Calculated properties

Task: estimate the CCSD(T)//PBE0-D3(BJ) result for the gas-phase reaction ZrF4(PMe3) → ZrF4 + PMe3 (remark: not checked against measurements).
Answer: bond dissociation enthalpy (BDE) at 298 K 80.7 kJ/mol

Q: What does ωB97M-V//PBE0-D3(BJ) give for the gas-phase reaction Nb(iPr)F4 → NbF4 + iPr (remark: not checked against measurements)?
A: The bond dissociation enthalpy (BDE) at 298 K is 202.6 kJ/mol, the ΔG_rxn at 298 K and 1 bar is 147 kJ/mol, the ΔG_rxn at 500 K and 1 bar is 109 kJ/mol and the ΔG_rxn at 700 K and 1 bar is 72 kJ/mol.

Q: What does ωB97M(2)//PBE0-D3(BJ) give for the gas-phase reaction SnH3(iBu) → SnH3 + iBu?
A: The bond dissociation enthalpy (BDE) at 298 K is 280.3 kJ/mol.

Q: What does ωB97M(2)//PBE0-D3(BJ) give for the gas-phase reaction Ge(iPrCp)2 → Ge(iPrCp) + iPrCp (remark: not checked against measurements)?
A: The bond dissociation enthalpy (BDE) at 298 K is 279.9 kJ/mol.

Q: What does ωB97M(2)//PBE0-D3(BJ) give for the gas-phase reaction VF → V + F (remark: a ground state's spin is unsure)?
A: The bond dissociation enthalpy (BDE) at 298 K is 539.5 kJ/mol.

Task: estimate the ωB97M-V//PBE0-D3(BJ) result for the gas-phase reaction InH3(PH3) → InH3 + PH3 (remark: this method missed its lab check).
Answer: bond dissociation enthalpy (BDE) at 298 K 37.9 kJ/mol, ΔG_rxn at 298 K and 1 bar 4 kJ/mol, ΔG_rxn at 500 K and 1 bar -20 kJ/mol and ΔG_rxn at 700 K and 1 bar -42 kJ/mol

Task: estimate the r2SCAN-D4//PBE0-D3(BJ) result for the gas-phase reaction Sb(NHMe)3 → Sb(NHMe)2 + NHMe (remark: not checked against measurements).
Answer: bond dissociation enthalpy (BDE) at 298 K 236.0 kJ/mol

Task: estimate the CCSD(T)//PBE0-D3(BJ) result for the gas-phase reaction Al(MeCp)3 → Al(MeCp)2 + MeCp (remark: not checked against measurements).
Answer: bond dissociation enthalpy (BDE) at 298 K 266.6 kJ/mol

Task: estimate the r2SCAN-D4//PBE0-D3(BJ) result for the gas-phase reaction GeMe3(nPr) → GeMe3 + nPr.
Answer: bond dissociation enthalpy (BDE) at 298 K 294.6 kJ/mol

Q: What does ωB97M(2)//PBE0-D3(BJ) give for the gas-phase reaction ScCl3(SMe2) → ScCl3 + Me2S (remark: not checked against measurements)?
A: The bond dissociation enthalpy (BDE) at 298 K is 133.2 kJ/mol.

Task: estimate the ωB97M(2)//PBE0-D3(BJ) result for the gas-phase reaction WEtF5 → WF5 + Et.
Answer: bond dissociation enthalpy (BDE) at 298 K 199.5 kJ/mol

Q: What does ωB97M-V//PBE0-D3(BJ) give for the gas-phase reaction Sb(OH)2 → Sb(OH) + OH (remark: not checked against measurements)?
A: The bond dissociation enthalpy (BDE) at 298 K is 333.4 kJ/mol, the ΔG_rxn at 298 K and 1 bar is 296 kJ/mol, the ΔG_rxn at 500 K and 1 bar is 269 kJ/mol and the ΔG_rxn at 700 K and 1 bar is 243 kJ/mol.

Task: estimate the ωB97M(2)//PBE0-D3(BJ) result for the gas-phase reaction SiH3(tBu) → SiH3 + tBu.
Answer: bond dissociation enthalpy (BDE) at 298 K 337.9 kJ/mol

Q: What does ωB97M-V//PBE0-D3(BJ) give for the gas-phase reaction InF3(NH3) → InF3 + NH3 (remark: this method missed its lab check)?
A: The bond dissociation enthalpy (BDE) at 298 K is 138.0 kJ/mol, the ΔG_rxn at 298 K and 1 bar is 99 kJ/mol, the ΔG_rxn at 500 K and 1 bar is 72 kJ/mol and the ΔG_rxn at 700 K and 1 bar is 44 kJ/mol.

Q: What does PBE0-D3(BJ) give for the gas-phase reaction CoCp(CO)(OH2) → CoCp(CO) + H2O (remark: this method missed its lab check; a ground state's spin is unsure)?
A: The bond dissociation enthalpy (BDE) at 298 K is 25.5 kJ/mol and the reaction entropy change at 298 K, 1 bar is 115 J/(mol K).

Q: What does ωB97M-V//PBE0-D3(BJ) in PySCF give for the gas-phase reaction Ga(triaz) → Ga + triaz (triaz: 1,3-diisopropyltriazenido) (remark: not checked against measurements; unsure, as CCSD(T) disagrees)?
A: The bond dissociation enthalpy (BDE) at 298 K is 339.2 kJ/mol.

Task: estimate the CCSD(T)//PBE0-D3(BJ) result for the gas-phase reaction InMe2(OSiH3) → InMe(OSiH3) + Me (remark: not checked against measurements).
Answer: bond dissociation enthalpy (BDE) at 298 K 260.6 kJ/mol

Task: estimate the ωB97M-V//PBE0-D3(BJ) result for the gas-phase reaction TaF4Br → TaF3Br + F.
Answer: bond dissociation enthalpy (BDE) at 298 K 560.3 kJ/mol, ΔG_rxn at 298 K and 1 bar 515 kJ/mol, ΔG_rxn at 500 K and 1 bar 483 kJ/mol and ΔG_rxn at 700 K and 1 bar 452 kJ/mol

Q: What does CCSD(T)//PBE0-D3(BJ) give for the gas-phase reaction SiCl3(OMe) → SiCl3 + OMe (remark: not checked against measurements)?
A: The bond dissociation enthalpy (BDE) at 298 K is 496.0 kJ/mol.

Q: What does ωB97M(2)//PBE0-D3(BJ) give for the gas-phase reaction LaCl3(OMe2) → LaCl3 + Me2O (remark: not checked against measurements)?
A: The bond dissociation enthalpy (BDE) at 298 K is 117.3 kJ/mol.

Task: estimate the ωB97M-V//PBE0-D3(BJ) result for the gas-phase reaction SbH2(SiMe3) → SbH2 + SiMe3.
Answer: bond dissociation enthalpy (BDE) at 298 K 257.7 kJ/mol, ΔG_rxn at 298 K and 1 bar 211 kJ/mol, ΔG_rxn at 500 K and 1 bar 179 kJ/mol and ΔG_rxn at 700 K and 1 bar 148 kJ/mol

Task: estimate the r2SCAN-D4//PBE0-D3(BJ) result for the gas-phase reaction TeMe(NEtMe) → TeMe + NEtMe (remark: not checked against measurements; spin-orbit coupling is treated only roughly).
Answer: bond dissociation enthalpy (BDE) at 298 K 145.8 kJ/mol

Task: estimate the r2SCAN-D4//PBE0-D3(BJ) result for the gas-phase reaction Rh(allyl)(CO)3 → Rh(CO)3 + allyl (remark: not checked against measurements).
Answer: bond dissociation enthalpy (BDE) at 298 K 216.4 kJ/mol

Q: What does r2SCAN-D4//PBE0-D3(BJ) give for the gas-phase reaction AlH2(iBu) → AlH2 + iBu (remark: not checked against measurements)?
A: The bond dissociation enthalpy (BDE) at 298 K is 297.1 kJ/mol.